First-principles data

Task: estimate the PBEsol result for tetragonal potassium strontium arsenide K5Sr2As3 (I4/mmm) (remark: without LO-TO splitting).
Answer: highest phonon wavenumber at q = 0 (without LO–TO splitting) 156 cm^-1

Q: What does LDA give for a (110) film of AuPt (about 8 Å thick, with Ti for the outermost Au)?
A: The E_vac − EF is 4.83 eV.

Task: estimate the PBEsol result for orthorhombic lead lanthanum niobium sulfide Pb2LaNbS6 (Pmm2) (remark: doubtful: the gap is so narrow that the bands may be inverted).
Answer: mh* (harmonic average over directions) 0.865 m_0

Q: What does PBE give for an iron dopant on a gallium site (Fe_Ga) in zinc-blende GaP (F-43m) (1 in 16) (remark: doubtful: the moment doesn't fit the electron count, so bands are partly filled on this k-mesh)?
A: The total spin magnetic moment of the cell is 4.214 μ_B and the maximum local spin moment is 2.993 μ_B.

Task: estimate the RPBE result for the tetragonal manganese cadmium silicide Mn2CdSi(110) surface (P4/mmm) (7.7 Å film).
Answer: E_vac − EF 3.97 eV

Q: What does PBE give for a zinc dopant on a cobalt site (Zn_Co) in tetragonal Co4AlSiO8 (I-4m2) (1 in 8)?
A: The a is 5.823 Å, the unit-cell edge length c is 8.213 Å, the average bond length at the dopant site (6 nearest neighbors) is 2.104 Å and the volumetric strain based on volume per atom is 0.453 %.

Q: What does HSE06@PBE give for a (110) slab of zinc tin antimonide ZnSnSb2 (about 9 Å thick, with As for the outermost Sb)?
A: The theoretical electronic band gap is 0.72 eV.

Q: What does PBEsol give for the rhombohedral GeP3(10-11) surface (R-3m) (10.3 Å film)?
A: The ⟨dNN⟩ is 2.283 Å, the extent of the slab's atomic coordinates along the surface normal is 7.812 Å and the min. internuclear distance is 2.215 Å.